Computed values

[r2SCAN+rVV10] tetragonal Al₂SbAs (P4̄m2, No. 115), Hf_Al defect, atomically ordered alloy: unpaired electrons (charge +1) = 0.0, unpaired electrons (charge 0) = 1
[r2SCAN ΔSCF on HSE06 geometries] HfO₂ on Si(110) with an interfacial SiO₂ layer, O atom (bonded to 1 H at 0.97 Å and 3 Hf at 2.19 to 2.37 Å; bonded to the added H; 1.1 Å into the amorphous HfO2 from the SiO2/HfO2 interface nearest the channel's lower face) at interstitial H (charge +1; 1.2 Å into the amorphous HfO2 from the SiO2/HfO2 interface nearest the channel's lower face) in a stack (remark: atoms' shifts narrowly missed their lab check; one small model of the interface; a final state kept from drawing electrons into an empty level): core-level O 1s binding-energy shift (relative to the same atom without the defect) = 2.60 eV
[LAK on r2SCAN geometries] GaAlAs2 (P-4m2) with Mg on 6.25% of the Ga sites (6.8×10²⁰ cm⁻³), ordered alloy, periodic array of neutral dopants, at the undoped r2SCAN lattice, no spin-orbit coupling (remark: not checked against measurements): Fermi level below the valence band edge (undoped host with as many holes in rigid bands) = 0.185 eV, density of states at the Fermi level (undoped host with as many holes in rigid bands) = 5.9e+21 per eV per cm³
[ωB97M-V//r2SCAN+rVV10] CuCl (110) surface, reaction Cu* + Cl* + Hacac(g) → Cu vacancy + Cu(acac)(g) + HCl(g) at a top Cu atom (originally bonded to 3 Cl), A = 1.60 nm² per surface cell (remark: r2SCAN+rVV10 missed its lab check on which materials etch; the whole slab distorted, so it may not be the real surface): overall reaction energy per atom removed = 2.99 eV
[HSE06 on r2SCAN+rVV10 geometries] t-ZrO₂:Ba (P42/nmc) with 6.25% Ba on the cation sublattice and 3.12% charge-compensating V_O on the O sublattice, coherent with the (111) plane of the polar phase at -2% biaxial strain, in its own most stable orientation, one SQS supercell (Zr₃₀Ba₂O₆₂) (remark: the same calculation in r2SCAN+rVV10 missed its lab check; the tetragonal cell is distorted, and is tetragonal only on average): energy relative to the polar Pca21 film = -26.6 meV per formula unit
[B2GP-PLYP-D3(BJ)//ωB97X-D3(BJ)] the gas-phase dissociation AsH2(NiPr2) → AsH(NiPr2) + H (remark: not checked against measurements): bond dissociation energy at 0 K = 2.66 eV
[DD-r2SCAN] zincblende boron nitride, Co_B defect, N↑ − N↓ equivalent to 1 μB at q = +1 and 2 μB at q = 0 (remark: such values missed their lab check): emission width at 0 K (electron capture at charge +1) = 0.56 eV, emission width at 0 K (hole capture at charge 0) = 0.48 eV
[DD-RSH-CAM] cubic Zn₇MgSe₈ (F4̄3m, No. 216), Mo_Zn defect, atomically ordered alloy, substitution at the 4b Wyckoff site, 4 neighbouring Se atoms, average site–Se distance 2.47 Å: distance from the Mo atom to its nearest neighbour, Se (charge -1) = 2.62 Å, displacement of the Mo atom from the lattice site (charge -1) = 0.11 Å
[r2SCAN on HSE06 geometries] monoclinic zirconium oxide, Nb_Zr–V_O, charge -2, spin 1/2, on the O site with 4 Zr at a mean 2.21 Å, about C1 symmetry, nucleus: Zr with 6 O at 2.08 to 2.26 Å, 3.2 Å from the atom with the most spin (remark: not checked against measurements): quadrupole coupling eQVzz/h of ⁹¹Zr = -30.0 MHz
[LAK on r2SCAN geometries] amorphous In-Ga-Zn-O (In:Ga:Zn = 2:1:1), H atom (neighbours In at 2.01 Å (which has 5 O), In at 2.25 Å (4 O), In at 2.28 Å (4 O); nearest O at 2.65 and 2.74 Å) at an O vacancy holding one H (charge 0; as H on metal; the missing O was bonded to 3 In and 1 Zn; nearest metals In at 2.0 Å, In at 2.1 Å, In at 2.4 Å, Zn at 2.5 Å and Zn at 3.5 Å) (remark: not checked against measurements; a learned potential made the glass; it may ionize in a larger cell; this form is never the stable one in HSE06): isotropic ¹H hyperfine coupling = 152 MHz, principal ¹H hyperfine value (smallest in size) = 145 MHz, principal ¹H hyperfine value (middle in size) = 146 MHz, principal ¹H hyperfine value (largest in size) = 164 MHz
[HSE06 ΔSCF on r2SCAN geometries] non-crystalline InGaZnO₄ formed by cooling at 3 kelvin per picosecond, O atom (neighbours Ga at 1.83 Å (which has 4 O), Zn at 1.98 Å (5 O), Zn at 2.02 Å (4 O), In at 2.24 Å (6 O); 2.24 Å from the defect) at an O vacancy (charge +2; the missing O was bonded to 2 Ga and 2 Zn; nearest metals Ga at 2.1 Å, Zn at 2.2 Å, Zn at 2.3 Å, Ga at 2.4 Å and In at 3.4 Å) (remark: not checked against measurements; a learned potential made the glass; without the cell's charged background, about 0.2 eV higher per unit of positive charge): core-level O 1s binding-energy shift (relative to its element's mean in the defect-free film) = 0.00 eV
[rev-vdW-DF2] hydroxylated hexagonal La₂O₃(0001) surface with 10.0 OH/nm², band of the O-H stretch of weakly hydrogen-bonded OH bonded to two La (one mode per cell) at the reacting site before the step O-H* + MoO2Cl2 → O-MoO2Cl* + HCl, A_cell = 1.2 nm² (remark: such values missed their lab check in r2SCAN+rVV10; one of several forms of this termination): harmonic wavenumber = 3672 cm-1
[r2SCAN+rVV10] Zn-Sn co-doped wurtzite GaN with 4.17% Zn and 4.17% Sn on the cation sites, 0 GPa, one Ga₄₄Zn₂Sn₂N₄₈ quasirandom supercell, spatially uniform +P to −P switching through P6_3/mmc: mean travel of the anions relative to the cations = 1.280 Å, effective charge of an anion over its travel = -2.97 e
[LAK on r2SCAN geometries] amorphous In-Ga-Zn-O (In:Ga:Zn = 3:2:1), O atom (bonded to 2 In and 1 Ga at 1.82 to 2.17 Å), defect-free, melt-quenched sample 4 (remark: such values missed their lab check; a learned potential made the glass): quadrupole coupling C_Q of ¹⁷O = 2.95 MHz
[PBE0-D3(BJ)/SMD//B3LYP-D4] edge-site Si(OH)F-Si bond of a Si10 cluster model of H-terminated Si(100), oxidized in water by a CH3CO3H + HF mixture, 3 extra explicit water molecules, etchant 1 M with components pre-complexed, non-lowest alternative, multi-step oxidation (remark: this method missed its lab check): Gibbs energy barrier at 25 °C (largest rise from the reactants or any minimum reached first) = 58.7 kJ/mol
[r2SCAN on r2SCAN+rVV10 geometries] anatase TiO₂(001) hydroxylated to 4.7 terminal OH groups/nm², surface O atom (bonded to Ti, and to Zr of the adsorbate; 0.5 Å below the adsorbate-free surface's top heavy atom) beside the adsorbed product of the step O-H* + ZrCl4 → O-ZrCl3* + HCl, surface coverage 0.78 nm⁻² (remark: the real surface's full reconstruction is left out; the product may have lower forms): Bader charge of O (ground state) = -1.15 e, Bader charge of O (with the core hole, counting its charge) = -0.72 e
[r2SCAN] Al3Zr (I4/mmm), interstitial C next to a vacancy of Al, vacancy on the 4d Al site, in a hole beside the vacant site, D023 structure (remark: not checked against measurements): formation energy relative to that of C's most stable site (extreme Al-rich limit, where a native defect costs no energy) = 2.15 eV, formation energy relative to that of C's most stable site (extreme Zr-rich limit, where a native defect costs no energy) = 1.12 eV, formation energy relative to that of C's most stable site (chemical potentials midway between their two extremes) = 1.59 eV
[PBEsol on r2SCAN geometries] orthorhombic ZrSi₂ (zirconium disilicide) (Cmcm, No. 63), Pt diffusion via vacancies, substitutional on the Si site, bound to V_Si, lattice parameters c < a < b (remark: not checked against measurements; activation energies built on it missed their lab check): migration barrier (along [001]) = 1.82 eV, upper bound on the migration barrier (within the (010) plane) = 1.87 eV, upper bound on the migration barrier (in all three dimensions) = 2.33 eV, top of the highest hop in which the guest moves (above the lowest guest-vacancy pair) = 1.69 eV
[HSE06 on r2SCAN geometries] amorphous ternary oxide containing gallium and zinc in a mole ratio of 5 to 1, metal with a share of the trapped electrons at an O vacancy holding one H (charge -1; with two electrons trapped on metals) (remark: such values missed their lab check; a learned potential made the glass; some sites include a lasting rearrangement of the glass): size of the quadrupole coupling C_Q of ⁷¹Ga (mean over the 5 sites where it's bonded to 4 O) = 20.9 MHz
[HSE06-D3(BJ)//r2SCAN+rVV10 with a ωB97M-V cluster correction] Ge(110), with one F on each top Ge atom, etch step (*Ge)GeF3 + H(g) → *Ge• + GeHF3(g) (H• breaking the last Ge-Ge back bond; once the site has reacted with 2 F2), 1.36 nm² cell (remark: r2SCAN+rVV10 missed its lab check on barriers; a barrierless path may exist; its electronic state is in doubt; other bonds change too; semilocal DFT tends to lower or remove radicals' barriers): reverse barrier (from the adsorbed products) = 3.11 eV
[rev-vdW-DF2] formation of 2 H* from surface-bound H₂ on the (111) facet of Ir with NH already adsorbed at an areal density of 7.8 nm⁻², lateral cell area: 1.03 nm² (remark: this method missed its lab check on clean surfaces' barriers; the layer has a lower arrangement that the search missed; the barrier may be too high, as the path starts above the reactants' lowest state; counts from the reactant's rearranged layer; the top may be too high, as its layer is in a higher form than the reactant's; the saddle is mainly another motion than the bond's breaking): energy of the transition state relative to the gas-phase reactant = 0.52 eV
[rev-vdW-DF2 on r2SCAN+rVV10 geometries] defect-free freestanding graphene with one Br atom on it, at the landing position (remark: the spin state depends on the k-mesh): net spin moment = 0.74 μB
[r2SCAN] orthorhombic Si₂N₂O (disilicon dinitride oxide) (Cmc2₁, No. 36), B_Si–P_Si, q = 0, point group C1: bond length P-O (at the defect) = 1.476 Å, mean distance from B to 3 N neighbours (for the defect's B) = 1.489 Å, net spin moment = 0 μB
[B3LYP-D4/C-PCM] the fifth transition state in the aqueous cleavage of the Si-N bond of SiF3-NHSi(NH2)3 (a cluster model of silicon nitride) by HF with H3O⁺, 3 further explicit waters, etchant at 1 mol/L, its parts already together, associative path; at this point: Si-N breaks: Si-N distance (bond to the leaving group) = 2.511 Å, magnitude of the imaginary frequency = 55 cm-1